First-principles data

Compound	Symmetry	Functional	Result
SnB2S4	P21/c, no. 14	r2SCAN	hole mass (at 11° from a) 0.86 m_e; hole mass (along b) 1.9 m_e; hole mass (at 11° from the normal to the ab plane) 2.5 m_e
Na2CuScF7	Pnma	r2SCAN	hole mass (along b) 9.7 m_e
AcCrSbO6	Cc	r2SCAN+U	hole mass (at 26° from the normal to the bc plane) 4.4 m_e; hole mass (along b) 9.5 m_e; hole mass (along [10−1]) 12 m_e
BiTeO4F	C2/m, no. 12	r2SCAN	hole mass (along b) 0.51 m_e; hole mass (at 2° from the normal to the bc plane) 1.7 m_e; hole mass (at 2° from c) 7.7 m_e
Al3BC3	P63cm, no. 185	r2SCAN	hole mass (in the ab plane) 1.7 m_e; hole mass (along c) 0.85 m_e
Rb3La2PrTe6	C2/m, no. 12	r2SCAN+rVV10	hole mass (along b) 0.53 m_e; hole mass (along a) 0.53 m_e; hole mass (normal to the ab plane) 2.5 m_e
VSe2Br2	P-1, no. 2	r2SCAN+rVV10	hole mass (at 22° from [1−11]) 1.2 m_e; hole mass (at 7° from [11−1]) 1.9 m_e; hole mass (at 19° from [011]) 3.2 m_e
LiMgPaS4	Imma, no. 74	r2SCAN	hole mass (along c) 1.1 m_e; hole mass (along a) 1.9 m_e; hole mass (along b) 3.1 m_e
Cu2(NO3)4·5H2O	C2/c, no. 15	r2SCAN+rVV10	hole mass (along b) 1.4 m_e
K2CuVS4	Fddd, no. 70	r2SCAN+rVV10	hole mass (along a) 0.90 m_e; hole mass (along b) 2.9 m_e; hole mass (along c) 10 m_e
C14H20N2O10	P-1, no. 2	r2SCAN+rVV10	hole mass (at 4° from [1−10]) 3.8 m_e; hole mass (at 23° from [110]) 17 m_e
Ag3FeV2O8	C2/c	r2SCAN+U	hole mass (at 10° from c) 3.0 m_e; hole mass (along b) 3.8 m_e; hole mass (at 10° from the normal to the bc plane) 15 m_e
Na2HgCl4	Cmmm, no. 65	r2SCAN+rVV10	hole mass (along b) 1.9 m_e; hole mass (along c) 3.3 m_e; hole mass (along a) 5.5 m_e
NiPSe3	R-3, no. 148	r2SCAN+rVV10	hole mass (in the ab plane) 2.0 m_e; hole mass (along c) 2.6 m_e
Li2ThS3	C2/m, no. 12	r2SCAN	hole mass (at 3° from [10−1]) 0.97 m_e; hole mass (at 6° from [101]) 1.3 m_e; hole mass (along b) 2.3 m_e
InS	R3m, no. 160	r2SCAN	hole mass (in the ab plane) 2.9 m_e; hole mass (along c) 0.17 m_e
RbTlBe2F6	Imma, no. 74	r2SCAN	hole mass (along a) 1.0 m_e; hole mass (along b) 1.9 m_e; hole mass (along c) 3.4 m_e
CaZn(AsO4)(OH)	P212121	r2SCAN	hole mass (along a) 1.1 m_e; hole mass (along c) 17 m_e; hole mass (along b) 23 m_e
Li2YAtO6	R-3, no. 148	r2SCAN	hole mass (in the ab plane) 6.6 m_e; hole mass (along c) 2.7 m_e
SrCa8As6	R-3, no. 148	r2SCAN+rVV10	hole mass (in the ab plane) 2.3 m_e; hole mass (along c) 0.29 m_e
CaRuO4F	C2/m	r2SCAN	hole mass (at 10° from a) 37 m_e; hole mass (along b) 38 m_e
Cs4SrH6	R-3c, no. 167	r2SCAN+rVV10	hole mass (in the ab plane) 2.5 m_e; hole mass (along c) 1.1 m_e
SrNpVO6	P312	r2SCAN	hole mass (in the ab plane) 2.2 m_e; hole mass (along c) 5.7 m_e
InGaZrBr6	P-31c, no. 163	r2SCAN+rVV10	hole mass (in the ab plane) 0.78 m_e; hole mass (along c) 3.5 m_e
K2AcPuTe4	P2/m, no. 10	r2SCAN+rVV10	hole mass (along b) 0.93 m_e; hole mass (at 4° from a) 2.6 m_e; hole mass (at 4° from the normal to the ab plane) 14 m_e
C6H12O14P2Zn	P-1	r2SCAN+rVV10	hole mass (at 7° from b) 5.6 m_e; hole mass (at 6° from the normal to the bc plane) 11 m_e; hole mass (at 6° from the normal to the ab plane) 33 m_e
C10H15LiO2S	P-1, no. 2	r2SCAN+rVV10	hole mass (at 7° from b) 24 m_e; hole mass (at 22° from [111]) 43 m_e
Cs3SiTe3	C2/m, no. 12	r2SCAN+rVV10	hole mass (at 6° from [10−1]) 0.81 m_e; hole mass (along b) 0.95 m_e; hole mass (at 12° from [101]) 1.8 m_e
Fe2PdBr6Cl2	P-3	r2SCAN+U+rVV10	hole mass (in the ab plane) 2.9 m_e; hole mass (along c) 8.1 m_e
K3Nd3PaS8	R-3m, no. 166	r2SCAN+rVV10	hole mass (in the ab plane) 32 m_e
MnS6Br2	C2/m, no. 12	r2SCAN+rVV10	hole mass (normal to the ab plane) 2.0 m_e; hole mass (along b) 4.8 m_e; hole mass (along a) 8.2 m_e
CsCeSeS	P-6m2, no. 187	r2SCAN+rVV10	hole mass (in the ab plane) 29 m_e